First-principles data

Crystal & Case & Method & Remark & ΔE vs. polar Pca21 film [meV per formula unit] \\
\hline
La:HfO$_{2}$ in the antipolar Pbca phase, 6.25 cation% La, with compensating V_O on 1.56% of O sites & coherent with the (001) plane of the polar phase at +2% biaxial strain, in its own most stable orientation, one SQS supercell (Hf$_{30}$La$_{2}$O$_{63}$) & r2SCAN & not checked against measurements & -14.0 \\